{"compound": "RhNiCu2", "space_group": "I-4m2", "system": "(100) surface, 7.3 Å film", "method": "LDA", "average DOS within approximately ±0.2 eV of the Fermi level [states/eV per atom]": 1.413, "spin polarization near the Fermi level [%]": -24.42, "maximum local spin moment [Bohr magnetons]": 0.379}